Calculated properties

S-covered Ge(100) at 1.6 S atoms/nm², starting from the clean p(2×2) buckled-dimer surface, removal of one surface atom as Ge(g), 1.28 nm² cell / HSE06//r2SCAN+rVV10 (remark: not checked against measurements; a rebuilt layer, which a real surface needn't reach; an upper bound) / removal energy at the easiest site found, with any ligands taken from the surface: 4.33 eV
the reactant complex of the gas-phase silylation ScBr3 + SiHCl3 → Sc(SiCl3)Br2 + HBr, singlet / ωB97X-D3(BJ) / interatomic distance R(Sc-Br) for the bond cleaved during the reaction: 2.44 Å / Mayer bond index of the Sc-Br bond that the reaction cleaves: 1.01 / interatomic distance R(H-Si) for the bond cleaved during the reaction: 1.46 Å / Mayer bond index of the H-Si bond that the reaction cleaves: 0.95 / scandium–silicon distance for the bond that the reaction forms: 3.71 Å / MBO of the Sc–Si bond that forms in the reaction: 0.00
short-circuited NbN(111)/Al₀.₈₆B₀.₁₄N(0001)/NbN(111) capacitor with a wurtzite film and N-terminated electrodes, 8 cation planes thick, ordered alloy with zigzag chains of the rarer cation, rock-salt NbN strained to fit the film, single domain / PBEsol on r2SCAN+rVV10 geometries (remark: the same calculation in HSE06 missed its lab check; an electrode reconstructed; an interface reacted) / n-type SBH (polarization away from the interface): 3.03 eV / electron Schottky barrier height with polarization pointing toward the interface: 2.10 eV / p-type SBH (polarization away from the interface): 0.95 eV / Φ_p (P pointing toward the interface): 1.89 eV
wurtzite AlN [No. 186], tungsten dopant on an aluminum site, charge +2, 1 unpaired electron / HSE06 hybrid DFT (remark: from a small supercell, whose images affect the defect strongly; the force constants are rough) / W–N bond-stretching stiffness for each of the 2 N atoms closest to W: 18.4 eV/Å² / spring constant for stretching between tungsten and the 3rd closest nitrogen atom: 18.5 eV/Å² / spring constant along the line from tungsten to the 4th closest nitrogen atom: 15.6 eV/Å²
bond-breaking step CH₃CH₂OH* → CH₃CHOH* + hydrogen adatom on rhodium (111) with a preadsorbed CH₂CHCH₂ density of 3.0 nm⁻², 1.01 nm² cell / harmonic transition-state theory on optB88-vdW//rev-vdW-DF2 (remark: the same calculation in rev-vdW-DF2 missed its lab check on clean surfaces' barriers; any barrier to entering the layer is left out) / log10 of the reactive sticking coefficient at 300 °C, neglecting site blocking by the layer: -4.2
an NbOI2-type monolayer of NbOClI (Cl above, I below), relaxed from a polar start / DFT-LDA (remark: not checked against measurements; it has no polar well) / energy of the valence band top measured from the vacuum level above: -6.208 eV / E_CBM − E_vac (top side): -5.643 eV
monoclinic HfO2 [P21/c], interstitial F, charge -1, no free-carrier scattering, 1e20 defects/cm³, averaged over directions / PBEsol (partly with r2SCAN force constants) + T-matrix and Boltzmann transport (remark: the same calculation in r2SCAN missed its lab check on dopants that give free carriers; the defect's scattering is probably a little low; the host's anharmonic force constants fit less well than usual) / phonon thermal conductivity degradation (T = 300 K): 19 % / extra thermal resistivity at T = 300 K: 18 m K/kW
gas-phase abstraction Ru(EtCp)(dmpd) + F → Ru(cyclo[C(CHCH3)CHCHCHCH])(dmpd) + HF, dmpd: 2,4-dimethylpentadienyl / PBE0-D3(BJ)//ωB97X-D3(BJ) (remark: the same calculation in ωB97M-V missed its lab check on activation energies) / ΔH‡(298 K) relative to separated reactants on the doublet surface: -138.4 kJ mol⁻¹
(0001) surface of α-Al₂O₃, hydroxylated with 15.3 bridging OH per nm², reaction O-H* + O-Al(NMe2)2* → (O)2Al(NMe2)* + HNMe2 (later ligand exchange; following O-H* + Al(NMe2)3 → O-Al(NMe2)2* + HNMe2; the grafted Al is bonded to one O and one OH of the surface), 1.37 nm² cell / r2SCAN+rVV10 / position of the slab's highest filled level on the vacuum scale following the reaction and release of any volatile product: -4.63 eV / position of the reacted slab's lowest empty electronic state relative to E_vac after release of any product gas: -0.85 eV / net change over the step in the simulation cell's out-of-plane dipole (positive outwards, initial surface to final surface, any gas-phase product removed): -0.21 e Å
(111) face of silicon with F at a coverage of 5.2 nm⁻² substituting for Cl in an original termination of one Cl per outermost atom, recoil ejection of SiF from the surface, kick along the outward normal to the group SiF as a whole, which has 3 Si-Si bonds to the surface and whose Si lies 2.06 Å below the highest atom, 1.15 nm² cell at 0 K / r2SCAN molecular dynamics (remark: not checked against measurements) / outward E_kin of SiF after escape (estimate for 7.684 eV recoil): 0.36 eV / outward E_kin of SiF after escape (estimate for 8.885 eV recoil): 1.73 eV
Si₀.₅Ge₀.₅(100)-2×1 with one F saturating the dangling bond of each dimer atom, etch step (*Ge)(*Si)(*SiF)GeF + HF(g) → (*Ge)(*SiF)GeF2 + *SiH (HF breaking the Ge-Si back bond), at the Ge that starts bonded to F at 1.75, Si at 2.40, Si at 2.47 and Ge at 2.44 Å, whose 2.40 Å bond breaks, 1.22 nm² cell / transition-state theory on RPBE//r2SCAN+rVV10 (remark: r2SCAN+rVV10 missed its lab check on barriers; one random arrangement of the alloy) / log10(r/s⁻¹) for barrier crossing per vacant site from the gas at 1 Torr and 25 °C: -23.6 / log10(r/s⁻¹) for barrier crossing per vacant site from the gas at 1 Torr and 250 °C: -12.3 / log10(r/s⁻¹) for barrier crossing per vacant site from the gas at 1 Torr and 600 °C: -6.1
AlAs (space group F-43m) doped with S to 1.4×10²¹ cm⁻³ (6.25% substitution of As), periodic array of neutral dopants, at the undoped r2SCAN lattice, no spin-orbit coupling / HSE06 on r2SCAN geometries (remark: not checked against measurements) / rms electron–impurity matrix element times supercell volume at momentum transfer 1.11 Å⁻¹, 0.00 eV from the band edge: 41 eV Å³
TeO₂ glass, reaction Te-O + NH3 → Te-NH2 + H-O of one molecule with one Te-O bond, at one 2.12 Å bond picked for a low product, with the attacked Te bonded to 4 O, and the leaving O to 2 Te at an angle of 141° to the bond / r2SCAN+rVV10 (remark: this method missed its lab check on reaction energies; a learned potential made the glass; other bonds change too) / product-state energy with the free molecule plus empty glass as the zero of energy (negative = more stable): -0.10 eV
MoF₅/Si₂Cl₆/H₂ thermal ALD of MoSi₂ on Si-terminated hexagonal MoSi₂(101̄1), doses: 10 Pa for 2 s then 100 Pa for 10 s then 100 Pa for 10 s, with 5 s purges / a mean-field microkinetic model on rev-vdW-DF2 (worse than guessing on published processes) (remark: this model missed its lab check; saturation is unsure, as dense layers rebuild the surface; self-limited growth, off the film's composition) / net growth per cycle (GPC) of Mo at 400 °C: 1.0 atoms/nm² / net growth per cycle (GPC) of Si at 400 °C: 0.00 atoms/nm²
heterostructure of monolayer HfSe₂ on polar monolayer CuBiP₂Se₆, √3×√3 on 1×1 cells, rotated by 30°, the polar layer strained to fit, the polar layer's dipole away from HfSe2, which lies on its side without the Cu / rev-vdW-DF2 (remark: not checked against measurements) / energy of the valence band top measured from the vacuum level above: -5.690 eV / E_CBM − E_vac (top side): -5.167 eV
α-cristobalite SiO2(101) with 4.9 single silanols per nm², reaction In-O-H* + Zr(NMe2)4 → In-O-Zr(NMe2)3* + HNMe2 (next cycle's ligand exchange; following O-H* + InMe3 → O-InMe2* + CH4 and then O-InMe2* + H2O → O-InMe(OH)* + CH4 and then O-InMe(OH)* + H2O → O-In(OH)2* + CH4; the grafted In is bonded to one O and one OH of the surface), 1.63 nm² cell / r2SCAN+rVV10 (remark: not checked against measurements; the starting surface has a lower form) / energy of adsorption of the unreacted species (exothermic taken as negative): -2.35 eV / net energy change from isolated reactants to isolated products: -1.51 eV / ΔE_rxn (separated reactants → separated products, best site found): -1.79 eV / reaction energy ΔE from non-interacting reactants to adsorbed products, desorption not included: -2.98 eV / desorption energy of the gas-phase product: 1.46 eV
bare MgO(100), surface Mg atom (bonded to 5 O, and to Si of the adsorbate; 0.1 Å above the adsorbate-free surface's top heavy atom) beside the adsorbed product of the step Si2Cl6 → SiCl3* + SiCl3* (SiCl3 = trichlorosilyl), coverage 0.71 per nm² / r2SCAN+rVV10 (remark: the product may have lower forms) / smallest bond length d(Mg–O): 2.00 Å / longest Mg–O bond length: 2.42 Å / Mg–Si bond length to the adsorbate: 2.82 Å
amorphous In-Ga-O with In:Ga = 1:5, O atom (bonded to 1 In and 2 Ga; 3.51 Å from the defect) at an O vacancy (charge +2; the missing O was bonded to 3 Ga; nearest metals Ga at 1.7 Å, Ga at 2.1 Å, Ga at 2.2 Å, Ga at 2.5 Å and Ga at 3.3 Å) / LAK on r2SCAN geometries (remark: such values missed their lab check; a learned potential made the glass; the sign means little, as η is near 1) / ¹⁷O quadrupolar coupling constant C_Q: -4.27 MHz
NiSi [No. 62], C-N pair (both atoms off-center substitutionals on Ni sites), MnP type structure, 96-site supercell, 2.58 Å apart, on lattice sites 2.65 Å apart, sharing no host neighbours, C beside 3 Si and 1 Ni, N beside 3 Si / r2SCAN meta-GGA (remark: not checked against measurements; may include binding to the vacancies beside the guests; the interaction reaches far, so further shells and periodic images may matter) / E_b (positive if bound): 1.168 eV
CH₃C(C)CH₃ adsorbed on Al-terminated D023-ZrAl₃(110) / r2SCAN+rVV10//rev-vdW-DF2 (remark: the same calculation in rev-vdW-DF2 missed its lab check) / ΔE_form (ref. CH₄(g) and H₂(g)): 3.78 eV
the reaction SiH3N(CH3)2* → N(CH3)2* + SiH3* on Ru/Si-terminated CsCl-type RuSi(110) precovered with 4.1 N(CH3)2 per nm², 0.97 nm² cell / RPBE//rev-vdW-DF2 (remark: the surface itself rearranges; the layer rearranges into a higher form than its reference, and a lower one may exist; a pose with a barely broken bond is lower; an adsorbed state may be short-lived; the saddle has no imaginary mode on a rigid slab; further bonds break past the saddle; the reactant is unbound in this method, so this means little) / barrier height from the adsorbed reactant to the transition state: 2.17 eV
antipolar o-ZrO₂ (Pbca) with 3.12% of cation sites occupied by Si and 3.12% by Ce, stress-free, one quasi-random Zr30SiCeO64 cell / r2SCAN+rVV10 / V/N_cation: 33.68 Å³
As_2O≡Ga• centre near the interface of Al₂O₃ on Ga-terminated GaAs(001), 0.8 Å into the GaAs from interface 1, the upper cation-terminated (001) face of GaAs against Al2O3, total charge 0, reaction: among the atoms of Ga-H + H′2, a step that breaks Al-H and H-H and forms Ga-H and H-H / HISS (remark: one path at one site in one model; the start was held apart, and is no minimum; not checked against measurements) / E(initial) w.r.t. isolated passivated site (q = 0) + gas-phase H₂: 1.67 eV
Ru [No. 194], randomly distributed substitutional Ir on Ru sites, 6.2 per 100 lattice sites, atoms at rest, averaged over directions / r2SCAN + Kubo-Greenwood on PBEsol geometries (remark: the extrapolation to zero broadening is over 20% unsure; may be somewhat high, as the method gives the perfect crystal a resistivity too; spin-orbit coupling, which is left out, would probably raise it) / residual electrical resistivity: 0.86 μΩ cm / residual resistivity per unit defect concentration: 0.14 μΩ cm per % of sites
amorphous In-Ga-Zn oxide (In:Ga:Zn = 3:2:1), O atom (bonded to 1 In and 2 Ga at 1.82 to 2.25 Å), defect-free, quenched sample 5 / HSE06 on r2SCAN geometries (remark: such values missed their lab check; a learned potential made the glass) / ¹⁷O quadrupolar coupling constant C_Q: 5.63 MHz
O vacancy occupied by a single H atom in amorphous In-Si-Zn-O (In:Si:Zn = 3:1:2) / HSE06 (relaxed in HSE06) (remark: a learned potential made the glass; not checked against measurements; leaves out levels buried in the valence band; some of its traps are shallow in r2SCAN, and may ionise in a larger cell) / standard deviation over sites of the occupied Kohn-Sham defect level, charge -1: 0.29 eV
polar orthorhombic (Pca21) HfO₂ with N on 3.12% of the anion sites and compensating vacancies on 1.56% of the O sites, (001) film at 0% biaxial strain, Hf32O61N2 cell, uniform polarization reversal through the tetragonal structure / DFT-LDA (remark: not checked against measurements) / ferroelectric switching barrier: 68.5 meV per formula unit / energy of the switched state referenced to the as-built state, dopants staying on the same sites: 14.7 meV per formula unit / P_sp (half the switching charge along c): 52.6 μC cm⁻²
Mo₃Al [No. 223], chromium dopant on a molybdenum site / r2SCAN meta-GGA (remark: not checked against measurements) / defect formation energy of dissolved Cr, chemical potentials fixed by bulk Cr and bulk Mo: 0.75 eV
amorphous mixed oxide of indium, gallium and zinc in the atomic proportions 5:1:6, In atom (bonded to 5 O; 3.51 Å from the defect) at an O vacancy holding one H (charge +1; as H on metal; the missing O was bonded to 3 In; nearest metals In at 2.1 Å, In at 2.3 Å, In at 2.5 Å, Zn at 3.4 Å and In at 3.5 Å) / HSE06 on r2SCAN geometries (remark: such values missed their lab check, which had only other elements; a learned potential made the glass) / ¹¹⁵In C_Q: -151 MHz
wurtzite GaN [P63mc], As on N's site next to Be on Ga's site, charge -1, atom: As with 1 Be at 2.12 Å and 3 Ga at 2.26 Å, part of the defect / PBEsol ΔSCF on r2SCAN geometries (remark: such values missed their lab check) / As 3d core-level binding energy shift relative to substitutional As on the Ga site in charge state +2: -5.47 eV
Si diffusion along the coincidence interface of Mo(110) with Ti-terminated TiN(111), matched at 14:13 surface cells, rotated by 0.8°, TiN strained by 0.2% and -2.7% / RPBE (remark: the same calculation in r2SCAN missed its lab check; an idealized interface) / relative energy of substitutional Si, referenced to the most stable Si state there: 0.00 eV / E(Si_Mo + V_Mo pair) − E(most stable Si state there): 2.36 eV / interstitial or interstitialcy Si defect energy, with the most stable Si state there as zero: 2.40 eV
amorphous Ga-Zn-O with Ga:Zn = 1:2, O atom (neighbours Ga at 1.89 Å (which has 4 O), Ga at 1.92 Å (4 O), Zn at 2.07 Å (4 O), Zn at 2.25 Å (4 O)), defect-free, quenched sample 2, 1 eV broadening, energy scale calibrated to ZnO's measured peak / r2SCAN with a full core hole (remark: such values missed their lab check; a learned potential made the glass) / O K-edge onset energy (σ = 0.25 Mb): 532.83 eV / O K-edge absorption centroid position in the 528–548 eV window: 538.58 eV / photon energy of the 1st of 2 absorption maxima at the oxygen K edge: 534.7 eV / O K-edge absorption peak energy (2nd of 2 peaks): 545.7 eV